PBEsol + Boltzmann transport with a constant relaxation time run on WAl12 (Im-3), geometry optimized at the r²SCAN level (remark: the same calculation in r2SCAN missed its lab check on Hall coefficients for a constant mean free path) finished: ordinary weak-field Hall coefficient at 295 K (negative if electron-like) = -5.67 ×10⁻¹⁰ m³/C
HSE06 + Boltzmann transport with a constant relaxation time run on ZrBe5 (P6/mmm), geometry optimized at the r²SCAN level (remark: the same calculation in r2SCAN missed its lab check on Hall coefficients for a constant mean free path) finished: ordinary weak-field Hall coefficient at 295 K (negative if electron-like) (field along a) = 7.43 ×10⁻¹⁰ m³/C, ordinary weak-field Hall coefficient at 295 K (negative if electron-like) (field along c) = 11.9 ×10⁻¹⁰ m³/C, ordinary weak-field Hall coefficient at 295 K (negative if electron-like) (averaged over directions) = 8.93 ×10⁻¹⁰ m³/C
r2SCAN + spin-orbit coupling + Boltzmann transport with a constant relaxation time run on Pd3Pb (Pm-3m), geometry optimized at the r²SCAN level (remark: the same calculation in r2SCAN missed its lab check on Hall coefficients for a constant mean free path) finished: ordinary weak-field Hall coefficient at 295 K (negative if electron-like) = 85.7 ×10⁻¹⁰ m³/C
r2SCAN + Boltzmann transport with a constant mean free path run on C15 TiCr2, geometry optimized at the r²SCAN level (remark: this method missed its lab check; the mean Hall coefficient's sign depends on the scattering that is assumed) finished: ordinary weak-field Hall coefficient at 295 K (negative if electron-like) = -1.51 ×10⁻¹⁰ m³/C
r2SCAN + spin-orbit coupling + Boltzmann transport with a constant mean free path run on Zr9Pt11 (I4/m), geometry optimized at the r²SCAN level (remark: the same calculation in r2SCAN missed its lab check; the mean Hall coefficient's sign depends on the scattering that is assumed) finished: ordinary weak-field Hall coefficient at 295 K (negative if electron-like) (field along a) = -1.03 ×10⁻¹⁰ m³/C, ordinary weak-field Hall coefficient at 295 K (negative if electron-like) (field along c) = -1.95 ×10⁻¹⁰ m³/C, ordinary weak-field Hall coefficient at 295 K (negative if electron-like) (averaged over directions) = -1.34 ×10⁻¹⁰ m³/C
r2SCAN + Boltzmann transport with a constant mean free path run on α-Ta5Si3, geometry optimized at the r²SCAN level (remark: this method missed its lab check) finished: ordinary weak-field Hall coefficient at 295 K (negative if electron-like) (field along a) = -4.27 ×10⁻¹⁰ m³/C, ordinary weak-field Hall coefficient at 295 K (negative if electron-like) (field along c) = -5.46 ×10⁻¹⁰ m³/C, ordinary weak-field Hall coefficient at 295 K (negative if electron-like) (averaged over directions) = -4.67 ×10⁻¹⁰ m³/C
LAK + Boltzmann transport with a constant relaxation time run on LiPt2 (Fd-3m), geometry optimized at the r²SCAN level (remark: the same calculation in r2SCAN missed its lab check on Hall coefficients for a constant mean free path) finished: ordinary weak-field Hall coefficient at 295 K (negative if electron-like) = 1.95 ×10⁻¹⁰ m³/C
HSE06 + Boltzmann transport with a constant relaxation time run on Pt5AgP (P4/mmm), r2SCAN structure (remark: the same calculation in r2SCAN missed its lab check on Hall coefficients for a constant mean free path; the lattice has imaginary phonons at 295 K in one or more functionals; the mean Hall coefficient's sign depends on the scattering that is assumed) finished: ordinary weak-field Hall coefficient at 295 K (negative if electron-like) (field along a) = -0.635 ×10⁻¹⁰ m³/C, ordinary weak-field Hall coefficient at 295 K (negative if electron-like) (field along c) = -1.05 ×10⁻¹⁰ m³/C, ordinary weak-field Hall coefficient at 295 K (negative if electron-like) (averaged over directions) = -0.775 ×10⁻¹⁰ m³/C
PBEsol + Boltzmann transport with a constant mean free path run on YNi4P2 (P42/mnm), geometry optimized at the r²SCAN level (remark: the same calculation in r2SCAN missed its lab check) finished: ordinary weak-field Hall coefficient at 295 K (negative if electron-like) (field along a) = 1.18 ×10⁻¹⁰ m³/C, ordinary weak-field Hall coefficient at 295 K (negative if electron-like) (field along c) = 7.10 ×10⁻¹⁰ m³/C, ordinary weak-field Hall coefficient at 295 K (negative if electron-like) (averaged over directions) = 3.15 ×10⁻¹⁰ m³/C
r2SCAN + spin-orbit coupling + Boltzmann transport with a constant mean free path run on YIr2Si2 (P4/nmm), r2SCAN structure (remark: the same calculation in r2SCAN missed its lab check; so anisotropic that a polycrystal's value can lie far from the mean) finished: ordinary weak-field Hall coefficient at 295 K (negative if electron-like) (field along a) = 0.727 ×10⁻¹⁰ m³/C, ordinary weak-field Hall coefficient at 295 K (negative if electron-like) (field along c) = -0.307 ×10⁻¹⁰ m³/C, ordinary weak-field Hall coefficient at 295 K (negative if electron-like) (averaged over directions) = 0.382 ×10⁻¹⁰ m³/C
LAK + Boltzmann transport with a constant relaxation time run on RhZn (Pm-3m), geometry optimized at the r²SCAN level (remark: the same calculation in r2SCAN missed its lab check on Hall coefficients for a constant mean free path) finished: ordinary weak-field Hall coefficient at 295 K (negative if electron-like) = 1.40 ×10⁻¹⁰ m³/C
RPBE + Boltzmann transport with electron-phonon scattering run on θ-TaN (P-6m2) (remark: the same calculation in r2SCAN missed its lab check on Hall coefficients for a constant mean free path) finished: ordinary weak-field Hall coefficient at 295 K (negative if electron-like) (field along a) = 401 ×10⁻¹⁰ m³/C, ordinary weak-field Hall coefficient at 295 K (negative if electron-like) (field along c) = 355 ×10⁻¹⁰ m³/C, ordinary weak-field Hall coefficient at 295 K (negative if electron-like) (averaged over directions) = 386 ×10⁻¹⁰ m³/C, phonon-limited Hall mobility at 295 K (from the means over directions) = 1200 cm²/(V s)
r2SCAN + spin-orbit coupling + Boltzmann transport with a constant relaxation time run on Pd13Ga5 (C2/m), r2SCAN structure, axes b < c < a (remark: the same calculation in r2SCAN missed its lab check on Hall coefficients for a constant mean free path) finished: ordinary weak-field Hall coefficient at 295 K (negative if electron-like) (averaged over directions) = -1.87 ×10⁻¹⁰ m³/C
r2SCAN + spin-orbit coupling + Boltzmann transport with a constant mean free path run on Y5Ge4 (Cmce), structure optimized with r2SCAN, axes chosen so that a > c > b (remark: the same calculation in r2SCAN missed its lab check; so anisotropic that a polycrystal's value can lie far from the mean) finished: ordinary weak-field Hall coefficient at 295 K (negative if electron-like) (field along a) = 13.1 ×10⁻¹⁰ m³/C, ordinary weak-field Hall coefficient at 295 K (negative if electron-like) (field along b) = 6.04 ×10⁻¹⁰ m³/C, ordinary weak-field Hall coefficient at 295 K (negative if electron-like) (field along c) = 1.07 ×10⁻¹⁰ m³/C, ordinary weak-field Hall coefficient at 295 K (negative if electron-like) (averaged over directions) = 6.74 ×10⁻¹⁰ m³/C
r2SCAN + Boltzmann transport with a constant relaxation time run on ZrTe3 (P21/m), r2SCAN-optimized geometry with lattice parameters b < a < c (remark: this method missed its lab check on Hall coefficients for a constant mean free path; without dispersion, so weakly bound layers or chains may lie too far apart; a component's sign depends on the scattering that is assumed; so anisotropic that a polycrystal's value can lie far from the mean; numerically unsure, as it hardly conducts in one direction) finished: ordinary weak-field Hall coefficient at 295 K (negative if electron-like) (averaged over directions) = -12.8 ×10⁻¹⁰ m³/C
PBEsol + Boltzmann transport with a constant mean free path run on BaAg2Ge2 (I4/mmm), r2SCAN structure (remark: the same calculation in r2SCAN missed its lab check) finished: ordinary weak-field Hall coefficient at 295 K (negative if electron-like) (field along a) = 0.545 ×10⁻¹⁰ m³/C, ordinary weak-field Hall coefficient at 295 K (negative if electron-like) (field along c) = -0.208 ×10⁻¹⁰ m³/C, ordinary weak-field Hall coefficient at 295 K (negative if electron-like) (averaged over directions) = 0.294 ×10⁻¹⁰ m³/C